ordered Cd0.4Zn0.6O (space group Immm), under an applied pressure of 4 GPa; DFT (PBE); a 3.104 angstrom; b 4.193 angstrom; c 18.18 angstrom; ρ 7.030 g/cc; nearest-neighbor distance averaged over all atoms 2.074 angstrom; mean bond length between the Cd site and its 8 nearest neighbours 2.543 angstrom
lanthanum bismuth nickel oxide (La2BiNiO6) (space group P4/mmm); DFT (PBEsol); cell volume per atom 13.7 Å3/atom
yttrium orthoscandate (space group R3c); hybrid DFT (HSE06); calculated energy band gap 6.26 eV; vs lab value: YScO3 (phase not stated): band gap = 5.8 eV (film, co-sputtered on Ge)
titanium orthosilicate (space group Cmmm), uniaxially strained by +4.5% along [001]; hybrid DFT (HSE06); calculated lowest direct band-gap energy E_dir 2.722 eV
indium monoantimonide, +2% (111) biaxial strain; PET-OMat-S (machine-learned potential); min. optical phonon freq. at Γ (imag. as negative) 154.2 cm-1
ordered PdCoGe0.5Si0.5 (space group P-6m2); PET-OMat-S (machine-learned potential) (remark: not the ground state); enthalpy of formation -0.19 eV atom⁻¹
ordered Al0.5Ga0.5As (space group P-4m2), +1.6% (001) biaxial strain; PET-OMat-S (machine-learned potential); cell volume per atom 24.1 Å3/atom
Ca-In compound Ca3In (space group Fm-3m), +1.5% (111) biaxial strain; CHGNet 0.3.0 (machine-learned potential) (remark: without LO-TO splitting); top zone-centre optical mode 161 cm-1